Calculated properties

At the LDA level, 1T-SnS2 (+1.5% shear, axes [11-20] and [1-100]) shows a theoretical smallest direct gap of 1.463 eV. Experimentally, unstrained SnS2 (CdI2 type (C6), P-3m1) has a smallest direct gap of 2.88 eV (direct transition, optical absorption).

According to PBEsol, Ni3Mn2CrP3 (#38) (under biaxial strain of -3% in the (010) plane) has a longest distance from Mn to its first shell of neighbours of 2.644 Å and a strain normal to the (010) plane of 3.555 %.

According to mBJ, RuSe2 (#58) (with the lattice vectors of FeSe2) has a theoretical smallest direct gap of 1.616 eV.

At the PBEsol level, SnNbBa2O6 (#123) shows a volume of 14.6 Å³ per atom.